Computed values

Al1 Ba1 La1 O6 Ti1 (No. 216) (at the lattice parameters of LaPbAlTiO6) was studied in DFT-r2SCAN (remark: doubtful), where its directionally averaged hole effective mass (harmonic mean) equals 1.076 mₑ. wurtzite boron phosphide (No. 186) was studied in WC, where its directionally averaged hole effective mass (harmonic mean) equals 0.364 mₑ. ZrGeO4 (Pmn21) was studied in MS2, where its directionally averaged hole effective mass (harmonic mean) equals 1.826 mₑ. ilmenite sodium bismuthate was studied in DFT-PBE (remark: doubtful), where its directionally averaged hole effective mass (harmonic mean) equals 4.804 mₑ. Within WC, Al1 In1 Mg1 O4 (No. 160) is found to have a directionally averaged hole effective mass (harmonic mean) of 2.529 mₑ. Ga1 In3 Se3 Te1 (No. 156) (+2% uniaxial strain parallel to [0001]) was studied in DFT-r2SCAN, where its directionally averaged hole effective mass (harmonic mean) equals 0.229 mₑ. Cd2ZnCl6 (P-3m1) (+3% uniaxial strain along [11-20]) was studied in PBE+D4 (remark: doubtful), where its directionally averaged hole effective mass (harmonic mean) equals 1.377 mₑ. Al1 B2 In3 N6 (No. 8) was studied in DFT-PBEsol, where its directionally averaged hole effective mass (harmonic mean) equals 0.386 mₑ. Within DFT-PBE, MgZn7O8 (Pm) (-1.6% biaxial strain in the (010) plane) is found to have a directionally averaged hole effective mass (harmonic mean) of 0.587 mₑ, an E_strained − E_unstrained of 3.671 meV atom⁻¹ and a ⟨σ_∥⟩ (tension positive) of -2.720 GPa. Ge1 Hf1 O8 Ti2 (No. 25) was studied in GLLB-SC (remark: doubtful), where its directionally averaged hole effective mass (harmonic mean) equals 2.666 mₑ. Within PBE+D3(BJ), Pt1 S6 Sn2 (No. 164) (remark: doubtful) is found to have a directionally averaged hole effective mass (harmonic mean) of 1.612 mₑ. As3 Cd2 I1 (No. 15) (+4.5% biaxial strain parallel to (001)) was studied in DFT-PBE, where its directionally averaged hole effective mass (harmonic mean) equals 0.424 mₑ.